Simulation summary

crystal; space group; system; expt.; method; remark; result
NbSi5C6; P3m1, trigonal; C-site B (site 4 of 6), site fraction 1/24; -; GFN1-xTB (tight binding); -; DOS within ~0.4 eV of EF 0.348 states/eV per atom
InTlP2S7; C2, monoclinic; P-site Ge, doped with 16.7% germanium; -; DFT (PBE); -; "lattice parameter a 8.988 Å; b 10.10 Å; unit cell dimension c 6.887 Å; average bond length at the dopant site (4 nearest neighbors) 2.246 Å; atomic volume change ΔΩ/Ω0 0.175 %"
stishovite (SiO2); -; (110) facet, 8.9 Å slab; SiO2 (phase not stated): electron affinity 0.9 eV; r²SCAN+D4; -; CBM depth below vacuum 3.70 eV
NbTaAsP (100) surface; Imm2, orthorhombic; 10.2 Å slab; -; DFT-LDA; doubtful: it includes the strain energy of another functional's geometry; surface energy per unit area 2.77 J/m²
MgCuAl2; Cmcm; neutral Al interstitial, 32-atom cell; -; r2SCAN meta-GGA; -; largest host-atom relaxation distance 2.635 Å
3C-AlN (110) surface; -; 9.3 Å slab; AlN (phase not stated): electron affinity 1.9 eV (clean surface, approximate); DFT (PBEsol); -; CBM depth below vacuum 3.11 eV
TaZrC2; P4/mmm, tetragonal; -; -; DFT-LDA; -; DOS within ~0.4 eV of EF 0.266 states/eV per atom
CdZnTe2; Pmc21, orthorhombic; -; -; bond-order (force field); -; volume per atom 30.6 Å³ per atom
NaKH2; -; (110)-cut slab, ~10 Å slab cut parallel to {100} of the cubic parent structure, with Tl occupying the outermost K sites; -; DFT (PBE); -; ionization energy 3.59 eV
GaS; P63mc; sheet, 3 layers; -; MS2; -; electron effective mass m* 0.51 m_e
BiSnSbTe4; R3m, rhombohedral; -; -; r2SCAN meta-GGA; -; electron effective mass m* 0.15 m_e
Sn3CuAu2; P-31m, trigonal; -; -; WC; -; DOS within ~0.4 eV of EF 0.353 states/eV per atom
SnGeSe4; -; 2D sheet; -; DFT (PBEsol); -; "lattice parameter a 3.689 Å; b 6.404 Å; mean distance to the closest neighbouring atom 2.593 Å; vertical height h between the lowest and highest atoms 3.127 Å; average nearest-neighbor distance around Se (CN = 3) 2.634 Å"
InPd; -; (110)-cut slab, t ≈ 14 Å, outermost In atoms replaced with Al; -; DFT (PBEsol); -; vacuum work function 4.84 eV
V2TiWO8; Pm, monoclinic; -; -; DFT-LDA; -; magnetic moment 0.26 Bohr magnetons per atom
MgAl3B8; Pmmm; neutral Mg-on-Al antisite (site 2 of 2), 48-atom cell, from the pure elements; -; DFT (PBE); doubtful: it includes the strain energy of another functional's geometry; E_form -0.47 eV